DFT results

[vdW-DF3-opt2] Cu2O (Fd-3m): energy relative to the Pn-3m structure = 222.1 meV/atom